First-principles data

According to r2SCAN+rVV10, Ag replacing Mg (Ag_{Mg}) in CdMg2Te5Zn2 (space group I-4m2) (on 1 of 10 sublattice sites) has an energy of substitution of 2.70 eV. According to HSE06, Te replacing As (Te_{As}) (next to 1 Al and 3 Ga) in Al2As3Ga3Sb2 (space group Cm) (on 1 of 9 sublattice sites) (remark: doubtful: it includes the strain energy of another functional's geometry) has an energy of substitution of 1.21 eV. According to PBEsol, Au substituting for Rh (site 2 of 3) in Sr2Rh4InAs3 (space group C222) (1 in 12) has an energy of substitution of 1.15 eV. At the AM05 level, Pt replacing Pd (Pt_{Pd}) in AgCa4Pd (space group P4/mcc) (on 1 of 4 sublattice sites) (remark: doubtful: it includes the strain energy of another functional's geometry) shows an energy of substitution of -0.56 eV. At the PBEsol level, Re replacing Cr (Re_{Cr}) in C15 Cr2Nb (space group Fd-3m) (on 1 of 16 sublattice sites) shows an energy of substitution of -0.19 eV. At the r2SCAN level, O substituting for N (site 2 of 2) in Nb4Cr4CN3 (space group Amm2) (1 in 6) shows an energy of substitution of -1.61 eV. At the HSE06+D3(BJ) level, Br replacing S (Br_{S}) (site 6 of 7) in ordered WS1.75Te0.25 (space group Pm) (on 1 of 28 sublattice sites) (remark: doubtful: a missing or small moment may come from starting with too little spin, or none) shows an energy of substitution of 2.34 eV. At the mBEEF level, Ge replacing Si (Ge_{Si}) in RuSiTi (space group Pnma) (on 1 of 8 sublattice sites) (remark: doubtful: it includes the strain energy of another functional's geometry) shows an energy of substitution of 0.42 eV. At the HSE06 level, Pd replacing Ru (Pd_{Ru}) in Rh2RuZr3 (space group P4/mmm) (on 1 of 4 sublattice sites) shows an energy of substitution of 0.51 eV. At the HSE06 level, Au replacing Pt (Au_{Pt}) in HfPtRhZn (space group I-4m2) (on 1 of 8 sublattice sites) shows an energy of substitution of 1.54 eV. At the BLYP level, Sn substituting for Sb in Ga4GeSb2Se (space group I-42m) (1 in 10) (remark: doubtful: it includes the strain energy of another functional's geometry) shows an energy of substitution of 0.83 eV. At the GAM level, Cu replacing Pd (Cu_{Pd}) (8-fold site) in BaPd5 (space group P6/mmm) (on 1 of 30 sublattice sites) (remark: doubtful: it includes the strain energy of another functional's geometry) shows an energy of substitution of 0.06 eV. At the r2SCAN+rVV10 level, Li substituting for Cd in FrCdCl3 (space group Pm-3m) (1 in 8) shows an energy of substitution of 0.78 eV. According to MS1, Ga replacing B (Ga_{B}) in manganese diboride (space group P6/mmm) (on 1 of 16 sublattice sites) (remark: doubtful: it includes the strain energy of another functional's geometry) has an energy of substitution of 3.51 eV. According to LDA, Sb replacing S (Sb_{S}) (site 1 of 2) in ordered ZnS0.5Te0.5 (space group R3m) (on 1 of 8 sublattice sites) (remark: doubtful: it includes the strain energy of another functional's geometry) has an energy of substitution of 2.33 eV. According to PBEsol, Zn substituting for Ti in Ti2C (space group I41/amd) (1 in 16) has an energy of substitution of 2.50 eV. According to revTPSS, In substituting for Ge (next to 1 Ge and 3 Sn) in Sn5Ge5Si2 (space group Pm) (1 in 10) (remark: doubtful: it includes the strain energy of another functional's geometry) has an energy of substitution of 0.66 eV. According to r2SCAN, W replacing Ti (W_{Ti}) in Al6CuTi (space group P4/mmm) (on 1 of 4 sublattice sites) has an energy of substitution of 1.32 eV. At the r2SCAN+SOC level, Ge replacing Al (Ge_{Al}) in AlMg6Zn (space group P-6m2) (on 1 of 6 sublattice sites) (remark: doubtful: it includes the strain energy of another functional's geometry) shows an energy of substitution of -0.31 eV. At the OFR2 level, Zr replacing Hf (Zr_{Hf}) (11-fold site) in GeHf2 (space group P-62m) (on 1 of 18 sublattice sites) (remark: doubtful: it includes the strain energy of another functional's geometry) shows an energy of substitution of -0.27 eV. At the optB86b-vdW level, As replacing O (As_{O}) in pyrite-type iridium(IV) oxide (on 1 of 16 sublattice sites) (remark: doubtful: it includes the strain energy of another functional's geometry) shows an energy of substitution of 3.57 eV. At the r2SCAN level, Nb replacing Zr (Nb_{Zr}) in InPd6Zr (space group P4/mmm) (on 1 of 4 sublattice sites) shows an energy of substitution of 1.48 eV. At the PET-OMAD-S (machine-learned potential) level, Zn replacing Ag (Zn_{Ag}) in Ag2Au3Bi3 (space group P63/mcm) (on 1 of 8 sublattice sites) shows an energy of substitution of -0.21 eV. At the PBEsol level, Ni replacing Ru (Ni_{Ru}) in PRuY (space group P-62m) (on 1 of 9 sublattice sites) shows an energy of substitution of 0.29 eV.